Calculated properties

ωB97X-D3(BJ) gives the pre-reactive complex for the protonolysis reaction TaBr3F2 + HF → TaBr2F3 + HBr in the gas phase (singlet) a Ta-Br distance (bond that the reaction breaks) of 2.52 Å, a Ta-Br Mayer bond order (bond that the reaction breaks) of 0.92, a H-F distance (bond that the reaction breaks) of 0.95 Å, a H-F Mayer bond order (bond that the reaction breaks) of 0.88, a Ta-F distance (bond that the reaction forms) of 2.40 Å and a Ta-F Mayer bond order (bond that the reaction forms) of 0.24.